{"formula": "IGZO", "sg": "R3m", "case": "neutral O vacancy (next to 1 Ga and 3 Zn), 28-atom cell, from the pure elements", "xc": "r2SCAN meta-GGA", "formation energy [eV]": 4.71}
{"formula": "ScAl2N3", "sg": "P-3m1", "case": "neutral N vacancy (next to 1 Al and 4 Sc), 36-atom cell, from the pure elements", "xc": "DFT (PBE)", "formation energy [eV]": 3.76}
{"formula": "HfMo₂", "sg": "Fd3̄m", "case": "neutral interstitial C, 24-atom cell, Hf-rich", "xc": "DFT (PBEsol)", "formation energy [eV]": 1.32}
{"formula": "NaPt₃B", "sg": "P6/mmm", "case": "neutral B vacancy, 30-atom cell, from the pure elements", "xc": "r²SCAN+D3(BJ)-ATM", "formation energy [eV]": 1.85}
{"formula": "H₂MnO₂", "case": "neutral O vacancy in a sheet, 35-atom cell, from the pure elements", "xc": "RPBE", "remark": "not the ground state", "formation energy [eV]": 3.30}
{"formula": "Sn3Ge5", "sg": "P3m1", "case": "neutral Sn vacancy (site 3 of 3), 32-atom cell, Sn-rich", "xc": "DFT (PBE)", "remark": "doubtful", "formation energy [eV]": 2.10}
{"formula": "KCuO", "sg": "I4/mmm", "case": "neutral Cu vacancy, 36-atom cell, from the pure elements", "xc": "DFT (PBEsol)", "formation energy [eV]": 1.23}
{"formula": "Mg₃NP", "sg": "Pnma", "case": "neutral interstitial H, 40-atom cell, from the pure elements", "xc": "PET-OMat-S (machine-learned potential)", "formation energy [eV]": 1.16}
{"formula": "Hf3TiN4", "sg": "Pm-3m", "case": "neutral H interstitial, 32-atom cell, from the pure elements", "xc": "r2SCAN meta-GGA", "formation energy [eV]": 1.63}
{"formula": "CdZnS2", "sg": "P-4m2", "case": "neutral Cd-on-Zn antisite, 32-atom cell, from the pure elements", "xc": "WC", "remark": "doubtful: it includes the strain energy of another functional's geometry", "formation energy [eV]": 0.28}
{"formula": "scandium tantalate", "sg": "I4₁md", "case": "neutral Ta-on-Sc antisite defect, 36-atom cell, from the pure elements", "xc": "MACE-MPA-0 (machine-learned potential)", "formation energy [eV]": 2.37}
{"formula": "Ga₄TeSe₃", "sg": "P3m1", "case": "neutral Ga-on-Te antisite defect, 32-atom cell, from the pure elements", "xc": "vdW-DF", "remark": "doubtful: it includes the strain energy of another functional's geometry", "formation energy [eV]": 1.70}
{"formula": "Mg₂CdZnO₄", "sg": "P4/mmm", "case": "neutral Cd-on-Zn antisite defect, 32-atom cell, from the pure elements", "xc": "DFT (PBEsol)", "formation energy [eV]": 0.58}
{"formula": "cubic spinel cadmium indate", "case": "neutral interstitial H, 28-atom cell, from the pure elements", "xc": "PBE+D3(BJ)", "formation energy [eV]": 0.48}
{"formula": "KRbSn₂O₃", "sg": "R3̄m", "case": "neutral Sn vacancy, 28-atom cell, from the pure elements", "xc": "PET-OMat-S (machine-learned potential)", "formation energy [eV]": 3.57}
{"formula": "trigonal Te", "sg": "P3121", "case": "neutral H interstitial, 27-atom cell, from the pure elements", "xc": "r²SCAN+D4", "remark": "doubtful: it includes the strain energy of another functional's geometry", "formation energy [eV]": 1.13}
{"formula": "GeSi4C", "sg": "P3m1", "case": "neutral Si-on-C antisite, 24-atom cell, from the pure elements", "xc": "DFT (PBEsol)", "formation energy [eV]": -1.67}
{"formula": "Cd₃ZnS₃Se", "sg": "Ima2", "case": "neutral interstitial O, 32-atom cell, from the pure elements", "xc": "DFT (PBEsol)", "formation energy [eV]": -0.10}
{"formula": "Cd2SSe", "sg": "P-4m2", "case": "neutral S-on-Se antisite, under +1.5% of biaxial strain in the (001) plane, 32-atom cell, from the pure elements", "xc": "DFT-LDA", "remark": "doubtful: it includes the strain energy of another functional's geometry", "formation energy [eV]": -0.22}
{"formula": "Hf₂CSn MAX phase", "case": "neutral Hf vacancy, 32-atom cell, from the pure elements", "xc": "DFT (PBEsol)", "formation energy [eV]": 4.08}
{"formula": "MgPd₅P", "sg": "P4/mmm", "case": "neutral Mg-on-Pd antisite defect (12-fold site), 28-atom cell, from the pure elements", "xc": "PET-OMAD-S (machine-learned potential)", "formation energy [eV]": -0.08}
{"formula": "α-rhombohedral boron", "case": "neutral interstitial B, 48-atom cell, from the pure elements", "xc": "MS2", "remark": "doubtful: it includes the strain energy of another functional's geometry", "formation energy [eV]": 5.70}
{"formula": "Sc₃AlN₄", "sg": "C2/m", "case": "neutral Sc vacancy (site 2 of 3), 48-atom cell, from the pure elements", "xc": "PET-OMAD-S (machine-learned potential)", "formation energy [eV]": 9.03}
{"formula": "HfZrTi₂N₄", "sg": "I4̄m2", "case": "neutral Ti vacancy (site 2 of 2), 32-atom cell, from the pure elements", "xc": "r²SCAN+SOC", "remark": "doubtful: it includes the strain energy of another functional's geometry", "formation energy [eV]": 2.43}